formula	space group	system	method	remark	result
3R-MoS₂	R3m, No. 160	Ba atom occupying a Mo lattice site	r2SCAN+rVV10	the spin is unsure	number of unpaired electrons (q = 0) 2
cation-anion co-doped m-ZrO₂ (P21/c), V on 12.5% of cation sites, N on 6.25% of anion sites	-	zero stress, one Zr₂₈V₄O₆₀N₄ special quasirandom structure (SQS)	r2SCAN+rVV10	-	d_mean(Zr), bond length 2.132 Å